Calculated properties

Ni thermal ALD on Ni(111) with NiCl2 as the precursor and SiH4 as the co-reactant, doses: 10 Pa for 2 s then 100 Pa for 10 s, with 5 s purges
functional: a mean-field microkinetic model on optB88-vdW//rev-vdW-DF2 (worse than guessing on published processes)
remark: this model missed its lab check; growth may be false or begin too cold, as the functionals may put it too far downhill; some by-products' volatility is assumed; self-limited growth
net growth per cycle (GPC) of Ni at 200 °C: 27 atoms/nm²